DFT results

crystal, space group, system, theory, remark, result, measured
ScP3O9, Cc, -, r2SCAN meta-GGA, -, net spin moment 0.00 μB per atom, -
(01-18) Sb8Se3 surface, R-3m, -, r2SCAN+D4, perhaps lowered by a distortion, surface formation energy 0.46 J/m^2, -
double perovskite Ba2MnWO6, Fm-3m, "temperature: 300, mass of: W, mass: 96.0", "Boltzmann equation in the hybrid HSE06, with W's mass set to 96", without scattering by spins, "average lattice thermal conductivity at room temperature from the Boltzmann transport equation (HSE06, mass of one element changed) 3.54 W/(m·K); κ_L along the highest-κ_L direction with one element's mass modified (BTE, HSE06, 300 K) 3.54 W/(m·K); lowest directional κ_L at room temperature from the HSE06 phonon Boltzmann transport equation with one element's mass modified 3.54 W/(m·K); phonon thermal conductivity anisotropy (highest/lowest direction) at room temperature from the Boltzmann equation in HSE06, with mass substitution on one element 1.00; HSE06-BTE mean phonon thermal conductivity κ_ph at room temperature with no isotope disorder and the mass of one element substituted 3.55 W/(m·K); a-axis lattice thermal conductivity at room temperature (BTE, HSE06, atomic mass of one element modified) 3.54 W/(m·K)", -
Sc4C2S, Cmcm, -, r2SCAN meta-GGA, -, E_form -1.09 eV per atom, -
Mg4TeSe3, R3m, -, HSE06 hybrid DFT, -, calculated E_g 2.46 eV, -
lautite (CuAsS), Pnma, -, r2SCAN meta-GGA, -, ρ 4.90 g/cm3; signed distance to the hull of all other phases (positive above) -12 meV per atom; crystal binding energy relative to isolated atoms 3.48 eV per atom; Fermi-level density of states 0.02 per eV per atom, "CuAsS (lautite, Pna21): density = 4.878 g/cm³ (from X-ray cell)"
SrGa3Ge, I4mm, -, "r2SCAN+rVV10, from the Fermi surface", -, average plasma frequency 5.31 eV, -
(010) CdSnAsP surface, Cc, -, r2SCAN meta-GGA, -, ionization potential (IP) 5.33 eV, -